Simulation summary

| Formula | Case | Theory | Remark | Result |
|---|---|---|---|---|
| low-density amorphous InGaZnO4 (4.75 g/cm³) | O atom (bonded to 1 In and 2 Zn; 3.52 Å from the defect) at an O vacancy (charge +2; the missing O was bonded to 1 In, 1 Ga and 1 Zn; nearest metals In at 2.4 Å, Zn at 2.5 Å, Ga at 3.0 Å, Ga at 3.4 Å and Zn at 3.8 Å) | LAK on r2SCAN geometries | such values missed their lab check; a learned potential made the glass; includes a lasting rearrangement of the glass | ¹⁷O NMR quadrupolar coupling parameter C_Q 4.92 MHz |
| amorphous In-Ga-Zn-O (In:Ga:Zn = 2:1:1) | O atom (bonded to 2 In and 1 Zn; 3.33 Å from the defect) at interstitial H (charge +1; as a hydroxyl; nearest metals In at 2.4 Å, In at 2.5 Å, Ga at 2.6 Å, In at 2.8 Å and In at 3.0 Å) | HSE06 on r2SCAN geometries | such values missed their lab check; a learned potential made the glass | ¹⁷O NMR quadrupolar coupling parameter C_Q 4.65 MHz |
| amorphous In-Ga-Zn oxide (In:Ga:Zn = 2:3:1) | O atom (bonded to 2 In and 1 Ga; 1.66 Å from the defect) at interstitial H (charge -1; as a hydroxyl; nearest metals Zn at 2.4 Å, In at 2.5 Å, In at 2.5 Å, In at 2.6 Å and In at 2.9 Å) | HSE06 on r2SCAN geometries | such values missed their lab check; a learned potential made the glass; metals trap two of the electrons, and in HSE06 such forms are almost never as stable as charge +1; includes a lasting rearrangement of the glass | ¹⁷O NMR quadrupolar coupling parameter C_Q 4.59 MHz |
| amorphous In-Ga-Zn-O (In:Ga:Zn = 3:1:2) | O atom (bonded to 1 In, 1 Ga and 2 Zn at 1.83 to 2.34 Å), pristine structure from quench run 5 | r2SCAN | such values missed their lab check; a learned potential made the glass; the sign means little, as η is near 1 | ¹⁷O NMR quadrupolar coupling parameter C_Q 3.30 MHz; η (EFG) 0.90 |
| amorphous In-Ga-Zn-O (In:Ga:Zn = 10:1:1) | O atom (bonded to 3 In and 1 Zn; 3.30 Å from the defect) at an O vacancy holding two H (charge +2; as one H on metal and a hydroxyl; the missing O was bonded to 4 In; nearest metals In at 2.1 Å, In at 2.2 Å, In at 2.3 Å, In at 2.3 Å and In at 3.4 Å) | LAK on r2SCAN geometries | such values missed their lab check; a learned potential made the glass | ¹⁷O NMR quadrupolar coupling parameter C_Q 1.98 MHz |
| amorphous In-Ga-Zn oxide (In:Ga:Zn = 1:3:2) | O atom (bonded to 1 In and 2 Zn; 3.45 Å from the defect) at an O vacancy (charge 0; the missing O was bonded to 1 In and 2 Ga; nearest metals Ga at 1.5 Å, Ga at 1.6 Å, In at 2.7 Å, Zn at 3.3 Å and In at 3.5 Å) | HSE06 on r2SCAN geometries | such values missed their lab check; a learned potential made the glass | ¹⁷O NMR quadrupolar coupling parameter C_Q 6.25 MHz |
| amorphous In-Ga-Zn-O (In:Ga:Zn = 5:1:6) | O atom (bonded to 2 In, 1 Ga and 1 Zn; 3.26 Å from the defect) at an O vacancy (charge 0; the missing O was bonded to 2 In and 1 Ga; nearest metals Ga at 1.5 Å, In at 1.8 Å, Zn at 3.2 Å, In at 3.3 Å and Zn at 3.4 Å) | LAK on r2SCAN geometries | such values missed their lab check; a learned potential made the glass; includes a lasting rearrangement of the glass | ¹⁷O NMR quadrupolar coupling parameter C_Q 3.53 MHz |
| a-InZnO (In:Zn = 1:1) | O atom (bonded to 2 In and 1 Zn; 2.77 Å from the defect) at an O vacancy holding two H (charge +2; as one H on metal and a hydroxyl; the missing O was bonded to 4 In; nearest metals In at 2.0 Å, In at 2.1 Å, In at 2.4 Å, In at 2.6 Å and In at 3.5 Å) | r2SCAN | such values missed their lab check; a learned potential made the glass | ¹⁷O NMR quadrupolar coupling parameter C_Q 4.77 MHz; η (EFG) 0.39 |